First-principles data

Compound & Space group & Method & Result \\
\hline
Pu$_{3}$CSb & Pm$\bar{3}$m, cubic & r2SCAN & plutonium 6d occupation number per atom 2.1; plutonium 5f occupation number per atom 5.4; mean energy of the filled plutonium 5f states measured from the Fermi level -1.18 eV; carbon 2p occupation number per atom 2.9; mean energy of the filled carbon 2p states measured from the Fermi level -2.70 eV; antimony 5s occupation number per atom 1.3 \\
Pd2Pt3Ga8 & Cmmm & r2SCAN & volume 17 Å^3/atom \\
bis(thiourea) cadmium thiocyanate & P$\bar{1}$, triclinic & r²SCAN+rVV10 & ΔH$_{f}$ -0.2 eV/atom \\
Ba$_{2}$YS$_{3}$ & P$\bar{3}$m1, trigonal & r²SCAN+rVV10 & mean Bader charge on barium atoms 1.34 e; mean Bader charge on yttrium atoms 1.89 e; mean Bader charge on sulfur atoms -1.52 e \\
Sr$_{2}$AgAu$_{3}$Zn$_{4}$ & P$\bar{4}$m2, tetragonal & r2SCAN & density of states at the Fermi level with spin-orbit coupling 0.40 per eV per atom \\
C3H8S2 & P21/c & HSE06 & computed minimum direct band gap 5.24 eV; computed E$_{g}$ (with SOC) 5.19 eV \\
Ta$_{4}$Co$_{2}$N & Fd$\bar{3}$m, cubic & r2SCAN & plasma frequency 1.60 eV; Fermi velocity v$_{F}$ (rms) 1.64 ×10⁵ m/s; ρ$_{0}$ × λ 35.8 ×10⁻¹⁶ Ω m²; current spin polarisation P -32 % \\
LaCu6Au6 & Immm & r2SCAN & real part of the dielectric function at 633 nm -10; imaginary part of the dielectric function at 633 nm 14 \\
K3LiP2O7 & C2221 & r2SCAN & electron band mass 0.52 m_e \\
SrBr$_{2}$·2H$_{2}$O & C2/m, monoclinic & r²SCAN+rVV10 & energy separation between the two highest valence bands 0.20 eV \\
Y$_{4}$TaN$_{5}$ & I4, tetragonal & r2SCAN & yttrium 4d occupation number per atom 1.6; mean energy of the filled yttrium 4d states measured from the Fermi level -3.95 eV; tantalum 5d occupation number per atom 2.9; mean energy of the filled tantalum 5d states measured from the Fermi level -4.91 eV; nitrogen 2p occupation number per atom 4.1; mean energy of the filled nitrogen 2p states measured from the Fermi level -4.42 eV \\
K$_{5}$V$_{3}$F$_{14}$ & Cccm, orthorhombic & r²SCAN+U shifted to the HSE06 gap & static index of refraction (electronic only) 1.46; ion-clamped dielectric constant 2.13; refractive index at a wavelength of 589 nm 1.47; long-wavelength birefringence 0.016; double refraction for 589 nm light 0.014; V$_{d}$ 53 \\
Ti$_{2}$Mn$_{3}$Ga & P6$_{3}$/mmc, hexagonal & r2SCAN & volume 15 Å^3/atom \\
Tl$_{3}$U$_{2}$NpSe$_{6}$ & C2/m, monoclinic & r²SCAN+rVV10 & magnetic moment at the U site 2.62 Bohr magnetons; magnetic moment at the Np site 3.77 Bohr magnetons \\
Mg2RhAg & P4/mmm & r2SCAN & hyperbolic spectral bandwidth Δ(ħω) 0.00 eV; mean ε2 over 800–2500 nm (interband only, no Drude term) 24 \\
Zn$_{4}$ZrTiO$_{8}$ & C2/m, monoclinic & r2SCAN & magnitude of the Ti quadrupole coupling constant 17.8 MHz; highest nuclear quadrupole resonance frequency of titanium 3.79 MHz \\